Relaxed structures from a DFT study of interstitial H at the perfect 60° dislocation in Si (Fd-3m)

They can include metastable forms and reference structures, such as a clean host or a free molecule. Learned potentials proposed many of the starting structures, and made any amorphous part.

The defect in the dipole's cell (HSi576, charge -1), relaxed in r2SCAN:
577
Lattice="18.2425 -18.9558 -1.0481 21.6862 18.9558 0.6063 0 0 15.3992" pbc="T T T"
Si 23.817 -0.401 -0.187
Si 25.956 0.449 -0.195
Si 17.618 -2.762 -0.065
Si 19.841 -16.202 0.008
Si 22.118 -15.402 0.021
Si 20.045 -6.72 0.047
Si 22.254 -5.924 0.044
Si 15.47 -3.599 0.004
Si 22.086 -3.559 -0.041
Si 24.289 -2.74 -0.026
Si 15.538 -15.409 0.066
Si 15.664 -13.066 0.135
Si 22.278 -13.038 0.069
Si 24.545 -12.28 0.109
Si 17.865 -12.24 0.087
Si 17.898 -9.885 0.105
Si 24.579 -9.893 0.105
Si 20.106 -9.082 0.079
Si 13.498 -6.837 0.144
Si 26.797 -6.693 0.114
Si 15.638 -5.952 0.085
Si 28.696 -3.451 0.074
Si 11.294 -3.181 0.141
Si 13.543 -9.155 0.174
Si 26.826 -9.104 0.163
Si 29.028 -5.827 0.171
H 30.276 -2.77 0.238
Si 11.343 -9.886 0.342
Si 10.89 -0.932 0.328
Si 31.981 -2.51 0.399
Si 9.125 -6.143 0.481
Si 38.817 -0.43 0.513
Si 32.379 -0.212 0.457
Si 34.62 0.466 0.519
Si 6.91 -6.783 0.603
Si 9.139 -3.856 0.587
Si 35.015 2.78 0.733
Si 4.985 -2.741 0.754
Si 30.806 3.836 0.896
Si 33.034 6.763 0.88
Si 5.434 -0.406 0.967
Si 7.708 0.314 1.035
Si 1.157 0.415 0.973
Si 30.817 6.123 1.001
Si 8.405 2.623 1.131
Si 28.598 9.866 1.141
Si 29.072 0.889 1.15
Si 28.655 3.14 1.338
Si 10.843 3.292 1.339
Si 10.844 5.745 1.293
Si 26.445 6.812 1.335
Si 13.087 9.063 1.311
Si 26.4 9.132 1.307
Si 24.298 13.07 1.349
Si 17.678 5.911 1.432
Si 24.3 5.935 1.396
Si 13.095 6.636 1.357
Si 19.89 6.708 1.431
Si 19.837 9.07 1.401
Si 15.343 9.859 1.374
Si 22.048 9.877 1.376
Si 22.093 12.236 1.395
Si 15.397 12.252 1.373
Si 17.67 13.016 1.414
Si 24.454 15.422 1.418
Si 15.622 2.725 1.493
Si 22.312 2.748 1.541
Si 17.831 3.546 1.513
Si 24.463 3.583 1.475
Si 17.858 15.379 1.467
Si 20.131 16.186 1.477
Si 13.972 -0.458 1.672
Si 20.535 -0.412 1.724
Si 27.182 -0.291 1.746
Si 16.111 0.388 1.66
Si 22.712 0.405 1.731
Si 18.783 -15.397 1.948
Si 18.745 -3.568 1.877
Si 14.37 -2.809 1.924
Si 20.926 -2.76 1.865
Si 16.554 -16.239 1.973
Si 18.944 -13.038 2.002
Si 21.178 -12.236 1.996
Si 21.22 -9.87 2.005
Si 16.799 -9.098 2.036
Si 23.455 -9.083 2.021
Si 16.735 -6.745 2.01
Si 23.408 -6.705 1.983
Si 18.918 -5.928 1.965
Si 25.638 -5.891 2.021
Si 12.359 -3.91 2.045
Si 25.481 -3.508 1.954
Si 27.691 -2.62 2.019
Si 14.59 -12.264 2.069
Si 14.616 -9.927 2.096
Si 27.973 -9.922 2.107
Si 30.222 -6.612 2.127
Si 12.433 -6.192 2.121
Si 32.524 -5.882 2.241
Si 10.239 -9.166 2.305
Si 31.206 0.712 2.27
Si 10.227 -6.865 2.366
Si 32.762 -3.507 2.354
Si 35.065 -2.767 2.378
Si 35.548 -0.427 2.446
Si 8.12 -2.949 2.547
Si 37.805 0.38 2.463
Si 5.861 -5.961 2.552
Si 5.932 -3.632 2.648
Si 33.981 3.614 2.675
Si 10.843 -0.899 2.773
Si 31.772 2.94 2.764
Si 34.069 5.944 2.777
Si 2.199 -0.396 2.899
Si 4.481 0.411 2.937
Si 8.565 -0.666 2.956
Si 4.965 2.746 2.994
Si 29.723 6.824 2.977
Si 29.699 9.128 3.036
Si 7.306 3.469 3.059
Si 7.426 5.859 3.091
Si 27.558 6.04 3.241
Si 9.712 6.601 3.195
Si 11.961 9.908 3.214
Si 25.31 9.934 3.226
Si 12.15 2.625 3.32
Si 14.286 5.877 3.303
Si 16.521 6.69 3.344
Si 23.194 6.727 3.319
Si 16.482 9.069 3.309
Si 23.137 9.081 3.295
Si 18.721 9.856 3.326
Si 18.774 12.223 3.338
Si 25.341 12.262 3.259
Si 21.012 13.027 3.333
Si 25.564 2.795 3.417
Si 14.396 3.494 3.382
Si 21.177 3.557 3.446
Si 27.657 3.712 3.367
Si 21.009 5.915 3.362
Si 21.197 15.386 3.394
Si 23.434 16.224 3.373
Si 12.686 0.305 3.499
Si 18.994 2.748 3.46
Si 17.218 -0.423 3.628
Si 19.382 0.401 3.62
Si 23.923 -0.39 3.679
Si 26.094 0.485 3.68
Si 15.481 -3.603 3.85
Si 22.08 -3.556 3.819
Si 17.626 -2.767 3.793
Si 24.286 -2.742 3.846
Si 19.848 -16.194 3.863
Si 15.492 -15.435 3.903
Si 22.122 -15.387 3.872
Si 22.285 -13.024 3.919
Si 17.853 -12.253 3.936
Si 20.102 -9.085 3.929
Si 20.044 -6.721 3.895
Si 15.637 -5.957 3.94
Si 22.254 -5.922 3.895
Si 11.216 -3 3.853
Si 15.645 -13.081 3.974
Si 24.554 -12.261 3.957
Si 17.892 -9.893 3.954
Si 24.596 -9.87 3.954
Si 26.85 -9.073 4.012
Si 13.51 -6.875 4.048
Si 26.836 -6.65 3.965
Si 29.086 -5.761 4.025
Si 29.085 -3.314 3.957
Si 13.547 -9.185 4.054
Si 11.341 -9.907 4.198
Si 31.525 -2.638 4.188
Si 32.092 -0.304 4.209
Si 9.134 -6.097 4.318
Si 34.435 0.408 4.328
Si 6.919 -6.757 4.445
Si 9.131 -3.798 4.41
Si 38.836 -0.432 4.375
Si 5.011 -2.744 4.622
Si 34.949 2.732 4.565
Si 33.025 6.741 4.739
Si 1.151 0.425 4.821
Si 30.817 3.783 4.772
Si 5.536 -0.419 4.859
Si 30.81 6.082 4.864
Si 7.879 0.292 4.973
Si 8.438 2.628 4.992
Si 28.601 9.89 4.984
Si 10.85 5.749 5.148
Si 26.432 6.852 5.131
Si 26.396 9.164 5.127
Si 10.858 3.299 5.198
Si 24.301 5.941 5.239
Si 13.098 6.639 5.208
Si 13.087 9.064 5.161
Si 15.344 9.858 5.226
Si 22.049 9.876 5.228
Si 15.392 12.249 5.225
Si 22.095 12.236 5.249
Si 24.305 13.064 5.211
Si 15.611 2.726 5.34
Si 28.73 2.979 5.323
Si 24.453 3.586 5.329
Si 17.674 5.908 5.284
Si 19.888 6.705 5.284
Si 19.837 9.069 5.253
Si 17.667 13.012 5.266
Si 17.883 15.375 5.34
Si 24.47 15.42 5.284
Si 20.147 16.186 5.339
Si 22.304 2.754 5.384
Si 17.827 3.541 5.364
Si 13.839 -0.502 5.495
Si 16.005 0.377 5.495
Si 22.713 0.411 5.547
Si 20.548 -0.412 5.555
Si 18.746 -3.572 5.734
Si 20.924 -2.761 5.72
Si 27.254 -0.319 5.675
Si 16.532 -16.237 5.814
Si 18.771 -15.4 5.795
Si 21.176 -12.237 5.847
Si 23.414 -6.702 5.832
Si 18.924 -5.93 5.816
Si 12.285 -3.741 5.807
Si 25.537 -3.506 5.785
Si 14.369 -2.812 5.76
Si 27.791 -2.639 5.841
Si 18.939 -13.041 5.852
Si 14.605 -12.281 5.924
Si 21.221 -9.87 5.855
Si 16.802 -9.098 5.887
Si 23.458 -9.081 5.87
Si 16.742 -6.744 5.861
Si 12.384 -6.066 5.937
Si 25.649 -5.888 5.87
Si 14.632 -9.955 5.955
Si 27.977 -9.914 5.957
Si 30.229 -6.611 5.979
Si 10.241 -9.147 6.146
Si 32.517 -5.871 6.089
Si 32.648 -3.481 6.128
Si 10.218 -6.844 6.205
Si 34.998 -2.758 6.194
Si 31.388 0.649 6.224
Si 35.487 -0.424 6.251
Si 37.77 0.383 6.289
Si 5.879 -5.957 6.408
Si 8.183 -2.949 6.42
Si 29.106 0.876 6.403
Si 5.98 -3.625 6.511
Si 34.018 3.616 6.537
Si 31.829 2.932 6.635
Si 34.084 5.944 6.631
Si 2.182 -0.392 6.731
Si 4.443 0.425 6.748
Si 4.967 2.753 6.836
Si 29.714 6.846 6.817
Si 8.769 -0.724 6.913
Si 7.308 3.486 6.9
Si 7.427 5.871 6.937
Si 29.702 9.147 6.877
Si 9.713 6.609 7.044
Si 27.584 3.887 7.133
Si 27.509 6.169 7.059
Si 23.143 9.082 7.146
Si 11.963 9.91 7.067
Si 25.328 9.908 7.086
Si 25.36 12.247 7.115
Si 12.152 2.594 7.179
Si 14.392 3.484 7.235
Si 14.283 5.87 7.155
Si 21.017 5.914 7.213
Si 16.517 6.686 7.195
Si 23.203 6.729 7.169
Si 16.479 9.065 7.16
Si 18.717 9.853 7.177
Si 18.768 12.219 7.189
Si 21.007 13.023 7.183
Si 23.425 16.227 7.22
Si 18.996 2.748 7.31
Si 25.568 2.793 7.253
Si 21.181 3.555 7.299
Si 21.197 15.381 7.25
Si 17.215 -0.418 7.442
Si 12.75 0.279 7.424
Si 19.392 0.401 7.449
Si 23.824 -0.401 7.513
Si 25.966 0.442 7.503
Si 17.608 -2.762 7.633
Si 19.843 -16.2 7.709
Si 22.122 -15.396 7.721
Si 20.046 -6.722 7.747
Si 22.256 -5.924 7.743
Si 15.463 -3.599 7.703
Si 22.099 -3.559 7.658
Si 24.31 -2.739 7.675
Si 15.504 -15.437 7.766
Si 15.65 -13.086 7.834
Si 22.285 -13.03 7.769
Si 17.854 -12.251 7.787
Si 24.556 -12.265 7.809
Si 17.894 -9.892 7.804
Si 24.598 -9.872 7.805
Si 20.104 -9.084 7.779
Si 13.496 -6.837 7.843
Si 26.843 -6.646 7.816
Si 15.635 -5.952 7.784
Si 29.097 -3.304 7.83
Si 11.294 -3.181 7.841
Si 13.542 -9.155 7.873
Si 26.852 -9.071 7.863
Si 29.095 -5.756 7.88
Si 11.342 -9.885 8.041
Si 10.89 -0.932 8.028
Si 31.546 -2.635 8.056
Si 32.249 -0.328 8.147
Si 9.125 -6.142 8.181
Si 38.813 -0.43 8.213
Si 34.525 0.393 8.217
Si 6.91 -6.783 8.303
Si 9.139 -3.856 8.287
Si 34.971 2.727 8.429
Si 4.993 -2.742 8.455
Si 30.807 3.837 8.595
Si 33.033 6.764 8.579
Si 5.439 -0.406 8.667
Si 7.711 0.315 8.735
Si 1.155 0.416 8.673
Si 30.817 6.123 8.701
Si 8.408 2.623 8.831
Si 28.598 9.866 8.841
Si 29.058 0.908 8.851
Si 28.651 3.157 9.038
Si 10.844 3.292 9.039
Si 10.845 5.746 8.993
Si 26.444 6.812 9.038
Si 13.087 9.062 9.011
Si 26.4 9.132 9.008
Si 24.3 13.067 9.049
Si 17.677 5.912 9.132
Si 24.3 5.934 9.095
Si 13.095 6.637 9.057
Si 19.89 6.707 9.131
Si 19.837 9.069 9.101
Si 15.342 9.862 9.074
Si 22.048 9.875 9.076
Si 22.094 12.233 9.096
Si 15.389 12.256 9.073
Si 17.662 13.018 9.114
Si 24.464 15.419 9.119
Si 15.622 2.726 9.193
Si 22.312 2.748 9.239
Si 17.83 3.547 9.213
Si 24.464 3.581 9.173
Si 17.835 15.384 9.168
Si 20.119 16.186 9.178
Si 13.972 -0.458 9.372
Si 20.534 -0.412 9.42
Si 16.11 0.388 9.359
Si 22.712 0.406 9.427
Si 27.189 -0.293 9.451
Si 18.778 -15.397 9.644
Si 18.738 -3.57 9.569
Si 25.535 -3.497 9.633
Si 14.368 -2.809 9.624
Si 20.916 -2.762 9.551
Si 16.545 -16.242 9.669
Si 18.943 -13.038 9.7
Si 21.179 -12.234 9.694
Si 21.224 -9.868 9.703
Si 16.796 -9.101 9.734
Si 23.46 -9.077 9.719
Si 16.733 -6.747 9.708
Si 23.417 -6.699 9.68
Si 18.915 -5.929 9.662
Si 25.651 -5.881 9.716
Si 12.357 -3.91 9.745
Si 27.781 -2.609 9.691
Si 14.586 -12.268 9.767
Si 14.614 -9.931 9.794
Si 27.976 -9.92 9.807
Si 30.227 -6.619 9.831
Si 12.432 -6.192 9.821
Si 32.516 -5.881 9.948
Si 10.238 -9.166 10.005
Si 32.64 -3.496 9.996
Si 31.185 0.706 9.968
Si 10.227 -6.865 10.066
Si 34.992 -2.764 10.054
Si 35.524 -0.437 10.137
Si 8.123 -2.949 10.248
Si 37.789 0.379 10.155
Si 5.862 -5.961 10.252
Si 5.936 -3.633 10.349
Si 33.974 3.607 10.371
Si 10.845 -0.899 10.474
Si 31.768 2.932 10.461
Si 34.066 5.938 10.474
Si 2.202 -0.397 10.595
Si 4.483 0.412 10.635
Si 8.567 -0.666 10.656
Si 4.967 2.747 10.692
Si 29.722 6.824 10.676
Si 29.699 9.127 10.736
Si 7.308 3.47 10.757
Si 7.428 5.86 10.79
Si 27.558 6.039 10.944
Si 9.713 6.602 10.894
Si 11.962 9.904 10.917
Si 25.311 9.933 10.927
Si 12.15 2.625 11.02
Si 14.287 5.877 11.003
Si 16.521 6.691 11.044
Si 23.194 6.726 11.018
Si 16.481 9.071 11.009
Si 23.138 9.08 10.995
Si 18.72 9.856 11.025
Si 18.77 12.223 11.036
Si 25.342 12.261 10.96
Si 21.011 13.026 11.03
Si 25.564 2.795 11.116
Si 14.396 3.494 11.082
Si 21.177 3.557 11.145
Si 27.658 3.711 11.073
Si 21.01 5.915 11.062
Si 21.202 15.385 11.084
Si 23.437 16.222 11.068
Si 12.687 0.305 11.2
Si 18.993 2.748 11.159
Si 17.218 -0.423 11.326
Si 19.381 0.401 11.318
Si 23.917 -0.389 11.374
Si 26.089 0.486 11.378
Si 15.481 -3.603 11.548
Si 22.07 -3.558 11.492
Si 17.626 -2.767 11.489
Si 24.271 -2.743 11.502
Si 19.847 -16.195 11.556
Si 15.489 -15.437 11.601
Si 22.121 -15.388 11.568
Si 22.284 -13.025 11.617
Si 17.852 -12.254 11.633
Si 20.1 -9.087 11.625
Si 20.041 -6.723 11.591
Si 15.637 -5.958 11.639
Si 22.251 -5.924 11.587
Si 11.217 -3 11.556
Si 15.643 -13.082 11.671
Si 24.553 -12.262 11.655
Si 17.891 -9.894 11.652
Si 24.595 -9.872 11.652
Si 26.849 -9.075 11.711
Si 13.51 -6.876 11.747
Si 26.833 -6.651 11.663
Si 29.083 -5.762 11.725
Si 29.07 -3.314 11.679
Si 13.546 -9.187 11.752
Si 11.339 -9.909 11.896
Si 31.51 -2.635 11.909
Si 32.086 -0.304 11.909
Si 9.134 -6.097 12.019
Si 34.432 0.405 12.027
Si 6.92 -6.757 12.145
Si 9.132 -3.798 12.112
Si 38.834 -0.433 12.06
Si 5.011 -2.743 12.321
Si 34.946 2.731 12.262
Si 33.023 6.737 12.436
Si 1.15 0.425 12.513
Si 30.814 3.777 12.471
Si 5.536 -0.419 12.558
Si 30.807 6.077 12.563
Si 7.879 0.292 12.673
Si 8.438 2.627 12.691
Si 28.601 9.89 12.685
Si 10.85 5.748 12.847
Si 26.432 6.851 12.833
Si 26.396 9.163 12.829
Si 10.858 3.299 12.897
Si 24.301 5.942 12.939
Si 13.098 6.637 12.908
Si 13.087 9.061 12.863
Si 15.342 9.86 12.926
Si 22.049 9.876 12.927
Si 22.095 12.236 12.947
Si 15.389 12.252 12.928
Si 24.304 13.064 12.91
Si 15.612 2.725 13.04
Si 28.732 2.96 13.027
Si 24.452 3.587 13.027
Si 17.675 5.907 12.983
Si 19.888 6.704 12.983
Si 19.836 9.069 12.952
Si 17.664 13.013 12.964
Si 17.868 15.377 13.002
Si 24.47 15.42 12.981
Si 20.138 16.186 13.016
Si 22.304 2.753 13.083
Si 17.827 3.54 13.063
Si 13.841 -0.503 13.195
Si 16.007 0.376 13.195
Si 22.71 0.41 13.245
Si 20.546 -0.413 13.252
Si 18.749 -3.572 13.428
Si 25.45 -3.525 13.448
Si 20.929 -2.761 13.409
Si 27.236 -0.318 13.377
Si 16.539 -16.235 13.509
Si 18.775 -15.401 13.491
Si 18.939 -13.042 13.549
Si 21.175 -12.241 13.545
Si 23.399 -6.713 13.527
Si 18.925 -5.93 13.514
Si 12.288 -3.742 13.508
Si 14.373 -2.812 13.461
Si 27.656 -2.66 13.482
Si 14.606 -12.28 13.622
Si 21.215 -9.874 13.552
Si 16.804 -9.097 13.585
Si 23.45 -9.091 13.568
Si 16.743 -6.743 13.559
Si 12.385 -6.067 13.637
Si 25.628 -5.903 13.562
Si 14.633 -9.954 13.654
Si 27.973 -9.918 13.657
Si 30.223 -6.611 13.677
Si 10.242 -9.149 13.845
Si 32.518 -5.868 13.799
Si 32.726 -3.483 13.796
Si 10.219 -6.845 13.905
Si 35.044 -2.757 13.88
Si 35.508 -0.417 13.943
Si 31.401 0.649 13.928
Si 37.785 0.384 13.981
Si 5.878 -5.956 14.107
Si 8.181 -2.949 14.121
Si 29.113 0.85 14.108
Si 5.977 -3.624 14.212
Si 34.022 3.619 14.236
Si 31.83 2.937 14.335
Si 34.084 5.946 14.329
Si 2.178 -0.392 14.426
Si 4.44 0.424 14.445
Si 4.964 2.751 14.534
Si 29.714 6.844 14.516
Si 8.767 -0.724 14.613
Si 7.306 3.484 14.598
Si 7.424 5.869 14.635
Si 29.702 9.145 14.576
Si 9.711 6.607 14.742
Si 27.588 3.876 14.834
Si 27.511 6.162 14.758
Si 23.143 9.083 14.845
Si 11.961 9.909 14.766
Si 25.327 9.91 14.786
Si 25.359 12.248 14.815
Si 12.152 2.593 14.878
Si 14.393 3.484 14.935
Si 14.283 5.869 14.856
Si 21.017 5.914 14.913
Si 16.517 6.685 14.894
Si 23.202 6.729 14.869
Si 16.479 9.064 14.858
Si 18.717 9.853 14.875
Si 18.77 12.22 14.885
Si 21.007 13.024 14.88
Si 21.188 15.383 14.936
Si 23.418 16.228 14.912
Si 18.997 2.747 15.009
Si 25.564 2.797 14.954
Si 21.182 3.554 14.999
Si 17.217 -0.419 15.142
Si 12.75 0.278 15.123
Si 19.393 0.399 15.15
